Computed values

Crystal; System; Theory; Remark; Thermodynamically stable charge state for E_F at the GaAs valence band maximum [e]; Thermodynamically stable charge state at E_F = E_CBM in GaAs [e]
O vacancy near the Al₂O₃/Ga-terminated GaAs(001) interface; 4.7 Å into the amorphous Al2O3 from interface 2, the lower cation-terminated (001) face of GaAs against Al2O3, at a site bonded to 4 Al; HISS; "one site in one model; shallow levels aren't counted; includes a wider rearrangement of the stack; a lower structure may be missing"; 2; 0.00
As vacancy near the interface of pseudomorphic Al₀.₂₅Ga₀.₇₅As on GaAs(001); 2.1 Å into the Al0.25Ga0.75As from interface 1, at a site bonded to 1 Al + 3 Ga; HSE06; "one site in one model; shallow levels aren't counted"; 1; -3
an As dangling bond (backed by three Ga) with O in place of the As near the interface of HfO2 on GaAs(110); 1.1 Å into the GaAs from interface 2, the lower (110) face of GaAs against HfO2; HSE06; "one site in one model; shallow levels aren't counted; the defect moves or rebonds away from this site; includes a wider rearrangement of the stack"; 0.00; -2